Simulation summary

formula  symmetry  system  functional  remark  result
an O vacancy holding one H in amorphous Ga-Zn oxide (Ga:Zn = 1:5)  -  Fermi level at the conduction band minimum, against ½O2 and ½H2  HSE06 hybrid DFT  a learned potential made the glass; not checked against measurements; some of its traps are shallow in r2SCAN, and may ionise in a larger cell  std. dev. of formation energy over sites, q = -1 0.29 eV
low quartz (SiO2)  -  hydrogen at an interstitial site neighboring an oxygen self-interstitial (H_i–O_i), spin magnetic moments of 0 and 1 μB in charge states +1 and 0, respectively, metastable in charge state 0  DD-r2SCAN  a lower electronic state was found; one vibration describes it poorly; such values missed their lab check  Huang–Rhys factor for lattice relaxation after the charge-state change 0 → +1, evaluated in charge state +1 48; effective phonon energy ħΩ in charge state +1, along the +1/0 configuration coordinate 80 meV; Huang–Rhys factor for lattice relaxation after the charge-state change +1 → 0, evaluated in charge state 0 120; effective phonon energy ħΩ in charge state 0, along the +1/0 configuration coordinate 49 meV
Si0.5Ge0.5 (100) (2x1, H termination, 1 H/dimer atom)  -  reaction Si-H* + TiCl4 → Si-TiCl3* + HCl (ligand exchange on a hydrogen-ended surface), surface supercell of 1.22 nm²  transition-state theory on r2SCAN+rVV10  not checked against measurements; one random arrangement of the alloy  log10 k_ads→TS (k in s⁻¹) at 300 °C 0.0; log10 k_ads→TS (k in s⁻¹) at 400 °C 1.9
InGaZnO4  P2/m, No. 10  aluminum-for-gallium substitution neighboring a nitrogen-for-oxygen substitution (Al_Ga–N_O), Ga/Zn row ordering, q = +2, point group C1, approximately Cs  RPBE at r2SCAN's lattice  the defect has a further local mode, which wasn't calculated  nitrogen–oxygen bond distance in the defect center 1.408 Å; mean Al–O distance (defect Al to 3 O neighbours) 1.778 Å
tungsten impurity at the Σ5 (310)[001] symmetric tilt boundary in fcc iridium  -  on Ir sites, solute coverage 4.28 atoms/nm²  PBEsol + Landauer transport  the same calculation in r2SCAN missed its lab check on pure metals' clean boundaries; may not be converged  additional specific resistance due to the solute 0.175 fΩ m²; resistance-area product 0.959 fΩ m²; R̄ 66.3 %; ballistic Landauer conductance per unit area 0.6921 ×10¹⁵ S/m²
Mo3Si  Pm-3n, No. 223  vacancies created by randomly removing Si atoms, concentration 48% on the silicon sublattice, 12.0 per 100 sites overall  DFT (PBEsol)  -  crystal density 9.16 g/cc; volumetric strain with respect to the ideal crystal with an equal number of sites (error bar of at least 0.5 percentage points) -3.8 %
amorphous Al2O3 with 7.2 OH per 100 Å² of surface  -  reaction aniline → NHPh* + H* (by N-H scission), supercell area of 1.11 nm²  r2SCAN+rVV10  this method missed its lab check on barriers; one patch of a glass that a learned potential made; other bonds change too; the slab has a lower form  barrier height measured from the adsorbed state 1.32 eV; saddle-point energy relative to the isolated reactants -0.13 eV
gas-phase reaction Mo(EtCp)2H2 + H2 → Mo(EtCp)H3 + EtCpH  -  -  PBE0-D3(BJ)  not checked against measurements; the saddle lies below the separated products; the products need a change of spin; oxidative addition wasn't searched  single-step enthalpy of the transition state relative to separated reactants at 298 K 269.0 kJ/mol; activation entropy ΔS‡ at 298 K and 1 bar, elementary step, referenced to the isolated reactants -108 J/(mol K)